DFT results

We ran SevenNet-0 (machine-learned potential) on Ba2 Na1 O6 Pt1 in P4/mmm and found that its bulk modulus is 94 GPa.
When Ag3 Ni1 Rh2 in C2/m is calculated with MACE-MPA-0 (machine-learned potential), the bulk modulus is 143 GPa.
We ran GGA-PBEsol on Ni1 Se2 in Pa-3 and found that its bulk modulus is 110 GPa.
We ran SevenNet-l3i5 (machine-learned potential) on Au3 Ca2 Ga1 in R-3m and found that its bulk modulus is 66 GPa.
We ran PET-OMat-S (machine-learned potential) on Cs2Au2HfSe4 in C222 (on the lattice of Cs2Ag2HfSe4) and found that its bulk modulus is 18 GPa.
When Al2 Mo2 Ti1 in P4/mbm is calculated with SevenNet-l3i5 (machine-learned potential) (remark: doubtful: it relaxed to a cell whose proportions differ from the given one's by over 8%), the bulk modulus is 171 GPa.
We ran MACE-MPA-0+D3(BJ) (machine-learned potential) on O6 Pd2 Ti1 in P-31m and found that its bulk modulus is 198 GPa.
We ran SevenNet-0 (machine-learned potential) on Ag1 Ir1 O6 Pd2 in R3 and found that its bulk modulus is 128 GPa.
We ran DFT-LDA on NpN in Fm-3m and found that its bulk modulus is 223 GPa.
We ran PET-MAD-S 1.6 (machine-learned potential) on As2 Mg1 Sn1 in Cm and found that its bulk modulus is 47 GPa.
When Co1 Pt3 in P4/mmm is calculated with EAM (force field), the bulk modulus is 264 GPa.
We ran r²SCAN on SrCu4Sn2 in I4/mcm and found that its bulk modulus is 84 GPa.